* a shorted capacitor of polar (Pca21) Hf0.5Zr0.5O2 (001) between O-ended IrO2(100) electrodes, 10 cation planes thick, ordered alloy, rutile IrO2 strained to fit the film, abrupt single-domain model, polarization counted from cubic fluorite, at the interface that the polarization points toward: r2SCAN+rVV10 (remark: not checked against measurements; the film became distorted at an interface; the film reconstructed here) areal density of O(film)–Ir(electrode) contacts 7.6 per nm², shortest O(film)–Ir(electrode) distance 1.90 Å, mean contact distance d(O_film–Ir_electrode) 2.02 Å, areal density of Hf(film)–O(electrode) contacts 5.0 per nm², shortest Hf(film)–O(electrode) distance 2.03 Å, mean contact distance d(Hf_film–O_electrode) 2.12 Å
* bixbyite In₂O₃ (space group Ia3̄), Zn_In–Ti_In center, 0 charge state, at the In site coordinated by 6 O (2.18 Å) and the one coordinated by 6 O (2.13–2.23 Å): DFT (r2SCAN) (remark: such values missed their lab check) initial-state O 1s BE shift vs. pristine bulk (one atom, 1.4 Å from defect center) -0.03 eV, initial-state O 1s BE shift vs. pristine bulk (one atom, 1.5 Å from defect center) -0.08 eV, mean O 1s BE shift vs. defect-free bulk in the initial-state approximation (2 atoms 2.6 Å from the defect centre, lower-valued of 2 groups at this distance) -0.01 eV, initial-state O 1s core-level shift (CLS, binding-energy scale) from pristine bulk for one atom in the shell 2.6 Å from the defect center, higher in value of the shell's 2 site classes 0.05 eV, initial-state O 1s BE shift vs. pristine bulk (one atom, 2.9 Å from defect center) 0.03 eV, initial-state O 1s BE shift vs. pristine bulk (one atom, 3.0 Å from defect center) -0.07 eV
* β-Si₃N₄, Tc_Si defect, charge 0, spin 1/2, about Cs symmetry, nucleus: Tc with 4 N at 1.87 to 2.02 Å, part of the defect and with the most spin: PBEsol on HSE06 geometries (remark: not checked against measurements) ⁹⁹Tc nuclear quadrupole coupling constant (NQCC), eQV_zz/h 33.3 MHz
* amorphous multicomponent oxide with In, Ga and Zn cations in a mole ratio of 1:1:2, O atom (bonded to 1 Ga and 3 Zn; 2.60 Å from the defect) at an O vacancy holding one H (charge -1; as H on metal; the missing O was bonded to 2 Ga and 1 Zn; nearest metals Ga at 1.5 Å, Ga at 1.7 Å, Zn at 2.1 Å, Zn at 3.2 Å and Zn at 3.4 Å): LAK on r2SCAN geometries (remark: such values missed their lab check; a learned potential made the glass; metals trap two of the electrons, and in HSE06 such forms are almost never as stable as charge +1) nuclear quadrupole coupling constant C_Q of ¹⁷O 2.80 MHz
* diamond cubic Si (space group Fd-3m), Bi on Si's site next to S on Si's site, charge 0, spin 1/2, about Cs symmetry, nucleus: Si with 4 Si at 2.36 to 2.37 Å, 5.87 Å from the atom with the most spin, mean of 2 alike: hybrid DFT (HSE06) (remark: probably depends on the cell's size; the isotropic part lacks core polarization) smallest-magnitude principal value of the ²⁹Si hyperfine tensor -19.9 MHz, intermediate-magnitude principal value of the ²⁹Si hyperfine tensor -20.2 MHz, ²⁹Si A-tensor eigenvalue of greatest magnitude -21.5 MHz
* clean Rh(111) surface, band of the Ti-Cl stretch of Cl bonded to Ti (one mode per cell) at the reacting site after the step TiCl4 → TiCl3* + Cl*, lateral cell size 1.0 nm²: DFT-PBEsol (remark: such values missed their lab check in r2SCAN+rVV10; the product may have lower forms) harmonic vibrational wavenumber ν̃ 437 1/cm
* gas-phase oxidative addition of SiH₂Cl₂ to Cu(acac) to form CuH(SiHCl₂)(acac), acac: acetylacetonate: ωB97X-D3(BJ) (remark: a species has a lower, rearranged form; a species is a high-lying triplet, not what would really form) q_Hirshfeld(Cu) in the product 0.50 e
* AlN (101̄0) face with all top aluminum sites singly occupied by NH₂ and all top nitrogen sites singly occupied by hydrogen, F atom (in F5W; bonded to W; accepting 2 H bonds from N; one of 4 alike) of reacted WF6 (split into F5H2NW (with NH2 from the slab, on N) and F (on Al)), surface coverage 1.08 nm⁻²: r2SCAN+rVV10 (remark: other products may be lower) F–W bond length 1.97 Å, min. accepted H-bond length (H···A, donor N) 1.97 Å, height above the topmost non-hydrogen atom of the adsorbate-free surface 0.7 Å
* aqueous cleavage of the Sn-O bond of Sn(OH)3-OSn(OH)2CH3 (a cluster model of a tin-oxo resist) by water, model with 3 extra explicit waters, bond hydrolysis in pure water: PBE0-D3(BJ)/SMD//B3LYP-D4 (remark: this method missed its lab check; includes the metal's uptake of water; the metal may hold too few waters; forms with a further bridge, which can be much lower, were left out) ΔG_PC relative to isolated reactants (T = 25 °C) -27.8 kJ/mol
* OH-covered a-SiO₂ with 4.1 OH sites per nm², reaction O-H* + (O)2Ta(NMe2)3* → (O)3Ta(NMe2)2* + HNMe2 (later ligand exchange; following O-H* + Ta(NMe2)5 → O-Ta(NMe2)4* + HNMe2 and then O-H* + O-Ta(NMe2)4* → (O)2Ta(NMe2)3* + HNMe2; the grafted Ta is bonded to two O of the surface), periodic cell with a 1.45 nm² cross section: r2SCAN+rVV10 (remark: not checked against measurements; one patch of a glass that a learned potential made) reaction energy ΔE with the products at infinite separation 0.58 eV, reaction energy to the bound products, pre-desorption -0.26 eV, desorption energy of the gas-phase product 0.83 eV
* substitutional Co on Si sites at the (131) twin boundary in C54 TiSi₂, 2.74 solutes/nm², a < b < c setting: r2SCAN + Landauer transport (remark: this method missed its lab check on pure metals' clean boundaries; may not be converged) solute-induced increase in specific grain boundary resistance 0.1 fΩ m², RA 2.04 fΩ m², mean electron reflectivity 56.0 %, Landauer conductance per unit area 0.2747 ×10¹⁵ S/m²
* a-Al₂O₃ functionalized with OH at 7.2 groups/nm², surface O atom (bonded to H and Al, and to Hf of the adsorbate; level with the adsorbate-free surface's top heavy atom) beside intact adsorbed Hf(OtBu)4, surface coverage 0.45 nm⁻²: r2SCAN ΔSCF on r2SCAN+rVV10 geometries (remark: its lab check passed, but had no case like this; one small patch, and a learned potential made the glass; the surface is metastable, as it has a lower form; partly dissociated, with a bond stretched by over 18%; a bond of the surface opens) O 1s BE (vs. E_vac of the adsorbate-free surface, one-point calibration to experiment) 537.14 eV, O 1s BE shift from the substrate signal 1.11 eV, O 1s BE shift from the substrate line (initial-state part only) 0.54 eV, screening component of the substrate-referenced oxygen 1s binding-energy shift 0.57 eV
* 4H-SiC (space group P6₃mc), Cᵢ–Cᵢ center, N↑ − N↓ equivalent to 0 μB at q = +2 and 1 μB at q = +1: HISS + one-dimensional multiphonon theory with HSE06 coupling (remark: such values missed their lab check badly, and real capture can be far faster) hole capture cross section by direct multiphonon emission at 300 K for the defect in charge state +1 1.7e-18 cm²
* ZnTe (space group F-43m), Nb on Zn's site: hybrid DFT (HSE06) (remark: a charge may not be stable; a further charge may be stable) lowest stable charge state -2 e
* a-In-Ga-O (cation ratio In:Ga = 2:1), O atom (bonded to 3 In and 1 Ga; 2.54 Å from the defect) at an O vacancy holding two H (charge 0; as two H on metals; the missing O was bonded to 2 In and 1 Ga; nearest metals Ga at 1.9 Å, In at 2.0 Å, In at 2.1 Å, In at 3.4 Å and In at 3.8 Å): LAK on r2SCAN geometries (remark: such values missed their lab check; a learned potential made the glass; the structure isn't a minimum in HSE06; includes a lasting rearrangement of the glass) nuclear quadrupole coupling constant C_Q of ¹⁷O -2.08 MHz
* HBr adsorbed on Mo(321) already carrying 7.2 Br adatoms per square nanometre, simulation cell of 1.11 nm² in the surface plane: r2SCAN+rVV10//rev-vdW-DF2 (remark: the same calculation in rev-vdW-DF2 missed its lab check on clean surfaces) adsorption energy ΔE_ads (exothermic negative) -0.42 eV, change in adsorbate binding energy from the clean surface (positive = weakened, negative = strengthened) 0.27 eV
* HfSiO₄ (space group I4₁/amd), Hᵢ–La_Hf center, charge -1, spin 1/2, about C1 symmetry, nucleus: O with 1 Si at 1.63 Å, 1 Hf at 2.11 Å and 1 La at 2.50 Å, 1.91 Å from the atom with the most spin: DD-PBE0 on HSE06 geometries (remark: this charge is never the stable one) ¹⁷O Fermi contact term -58.7 MHz, A_dip(¹⁷O) (A∥ = A_iso + 2A_dip) -27.0 MHz, oxygen-17 quadrupole coupling constant (QCC) -3.56 MHz, Voronoi spin population of the atom 0.151 electrons
* 2×1-reconstructed Si₀.₅Ge₀.₅(100) surface, one Cl per dimer atom, etch step Cl(g) → Cl (on the site's own Si), with the surface's Ge-Si parted (the first reaction of Cl• near the Si-Si back bond of (*Ge)(*Si)SiCl2; once the site has reacted with 1 Cl2), lateral cell area of 1.22 nm²: RPBE//r2SCAN+rVV10 (remark: r2SCAN+rVV10 missed its lab check on barriers; another bond may react more easily; includes the strain of a crowded layer; one random arrangement of the alloy; semilocal DFT tends to lower or remove radicals' barriers; the etchant has already bound at the start; the saddle may be that of another motion; without the halogen atom's spin-orbit coupling) ΔE_TS (relative to the separated reactants) -0.38 eV
* ligand-exchange pathway from GeCl₄ + Ga(CH₃)₃ to GeCl₃CH₃ + Ga(CH₃)₂Cl in the gas phase: ωB97M-V//ωB97X-D3(BJ) (remark: not checked against measurements) ΔH‡ (298 K, singlet path, vs. separated reactants) 73.8 kJ/mol
* lone Cu adatom on 1.5% biaxially compressed Al(111): transition-state theory on RPBE with r2SCAN+rVV10's prefactor (remark: not checked against measurements; the prefactor is assumed, and may be tenfold off) exchange frequency per pathway with a surface atom at 25 °C 1000 s⁻¹, exchange frequency per pathway with a surface atom at 100 °C 78000 s⁻¹, exchange frequency per pathway with a surface atom at 250 °C 1.1e+07 s⁻¹, exchange frequency per pathway with a surface atom at 400 °C 1.7e+08 s⁻¹
* amorphous multicomponent oxide with In, Ga and Zn cations in a mole ratio of 1:2:1, In atom (bonded to 5 O; 3.12 Å from the defect) at an O vacancy (charge +2; the missing O was bonded to 2 In, 1 Ga and 1 Zn; nearest metals Ga at 2.1 Å, In at 2.3 Å, Zn at 2.6 Å, In at 3.1 Å and Zn at 3.3 Å): DFT (r2SCAN) (remark: not checked against measurements; a learned potential made the glass; without the cell's charged background, about 0.2 eV higher per unit of positive charge; with the core hole its sign may differ) In 1s binding energy shift in the initial-state approximation, relative to the In mean in the pristine film 0.43 eV, initial-state chemical shift of the In 1s XPS binding energy from the same atom's defect-free value 0.41 eV
* H diffusion along the coincidence interface of Rh(111) with TiN(001), surface cell ratio 16:11, misorientation 4.3°, ε1 = 2.4% and ε2 = -0.8% in TiN: DFT-PBEsol (remark: the same calculation in r2SCAN missed its lab check; an idealized interface) E_segr vs the solute in its ground-state site in bulk Rh (<0 = bound) -0.27 eV
* tetragonal SrTiO₃(001) in a reconstructed, hydroxylated SrO-terminated form with OH shared between two Sr and lattice OH, after Cl substitution of 6.6 OH nm⁻², lateral cell area of 1.21 nm²: HSE06//r2SCAN+rVV10 (remark: a rebuilt layer, which a real surface needn't reach) VBM of the upper half of the slab vs. vacuum -7.76 eV, LUMO energy of the top half of the slab with respect to the vacuum level -4.24 eV
* aqueous-phase ligand exchange [Fe(C₂H₄NO₂)(H₂O)₄]⁺ + C₂H₄NO₂⁻ → [Fe(C₂H₄NO₂)₂(H₂O)₂] + 2 H₂O, ligand, in any protonation state: glycinate: PBE0-D3(BJ)/SMD//B3LYP-D4 with 12 explicit outer waters (remark: the same calculation in ωB97M-V/SMD missed its lab check; the method's mean absolute error on like measurements is 3.3 log units; a structure keeps a stray imaginary mode) binding constant expressed as log10 K at 25 °C 7.8